DFT results

r2SCAN+rVV10 predicts that a substrate-free ZrO$_{2}$ film 6 cation layers thick, cut parallel to the (001) plane of the antipolar Pbca crystal (indexed on a 10.1 × 5.3 × 5.1 Å cell, bare, doped with 1 Si for Zr per 53 Å² cell, dopants in the second cation layer) (remark: not checked against measurements) has a solution energy (taking up α-cristobalite and giving off monoclinic ZrO2) of 0.786 eV per Si and a change on doping in the vacuum-level step (face near the dopants minus far face) of 0.98 eV.
r2SCAN+rVV10 gives an isolated slab with 6 metal-atom layers built from bulk ferroelectric Pca21 Hf$_{0.5}$Zr$_{0.5}$O$_{2}$ in the (010) orientation (polar axis c, Hf and Zr in alternate planes, 2×1 cell, bare, doped with 1 Si for Hf per 53 Å² cell, dopants in the middle layers) (remark: not checked against measurements) a solution energy (taking up α-cristobalite and giving off monoclinic HfO2) of 0.780 eV per Si and a magnitude of the change on doping in the vacuum-level step of 0.18 eV.